Simulation summary

trigonal Sr-Mg-Ni-In compound Sr$_2$MgNiIn$_6$ (P$\bar{3}$m1)
functional: DFT (PBEsol)
mean atomic volume: 26 Å^3/atom

tetragonal Cr-Mn-Ga compound Cr$_3$MnGa$_2$ (P4mm)
functional: rMS-RPBEl
electronic density of states near the Fermi level (within about 0.4 eV): 0.738 states/eV per atom

tetragonal Ir-Pt compound Ir$_3$Pt (P4/mmm), (110) surface plane, 5.8 Å film
functional: hybrid DFT (HSE06)
remark: doubtful: it includes the strain energy of another functional's geometry
specific surface energy: 2.9 J m-2

tetragonal Fe-Co compound Fe$_6$Co (I4/mmm)
functional: MACE-MPA-0 (machine-learned potential)
isotropic shear modulus μ (Hill approximation): 103.9 GPa
VRH-averaged elastic modulus E: 268.8 GPa
C$_{11}$: 309.8 GPa
C$_{12}$: 172.1 GPa
C$_{13}$: 170.1 GPa
C$_{33}$: 309.3 GPa

BeCdSe2 (Pmn21), (100) surface, 11.7 Å film
functional: DFT (r2SCAN)
E$_{vac}$ − E$_{VBM}$: 6.1 eV

orthorhombic indium aluminum antimonide In$_7$AlSb$_8$ (Amm2), neutral aluminum antisite on the antimony site (Al$_\text{Sb}$) (site 4 of 4), 32-atom cell, from the pure elements
functional: DFT (PBEsol)
energy of formation: 1.8 eV

hexagonal scandium vanadium boride ScV$_2$B$_6$ (P6/mmm), manganese substituting for vanadium (Mn$_\text{V}$), 1 in 12
functional: r²SCAN+rVV10
remark: doubtful: the cells may be in different spin or electronic states, so their differences needn't come from the stated change
substitution energy E$_{sub}$: 1.2 eV

tetragonal Ti-Pd compound Ti$_3$Pd$_4$ (I4/mmm), (101) surface plane, 9.6 Å film
functional: DFT (r2SCAN)
E$_{vac}$ − E$_F$: 4.1 eV